DFT results

crystal	space group	functional	mean nearest-neighbour (NN) separation for hydrogen [Å]
K3ScH4F2	P-1	hybrid DFT (HSE06)	2.010